According to DFT-PBEsol, cubic ScAl$_3$N$_4$ (Pm$\bar{3}$m) (remark: doubtful) has a ΔE$_{mix}$ vs. Fm$\bar{3}$m ScN and Fm$\bar{3}$m AlN of 152.3 meV per atom.
At the PW91 level, tetragonal ScAlN$_2$ (P4/mmm) shows a ΔE$_{mix}$ vs. Fm$\bar{3}$m ScN and Fm$\bar{3}$m AlN of 180.0 meV per atom.
At the r2SCAN+rVV10 level, Sc3AlN4 (Pm-3m) shows a ΔE$_{mix}$ vs. Fm$\bar{3}$m ScN and Fm$\bar{3}$m AlN of 145.7 meV per atom.